a C dangling bond (backed by three Si) with added F near the interface of SiO2 on the polar faces of 4H-SiC (0.9 Å into the 4H-SiC from interface 2, the C face, (000-1), of 4H-SiC against SiO2) was studied in HSE (remark: one site in one model), where its net spin moment, q = 0 equals 0.00 μB, its d(F–C), shortest bond of the F atom, q = 0 equals 1.425 angstrom and its IAO-based partial atomic charge on F at total charge 0 equals -0.30 e.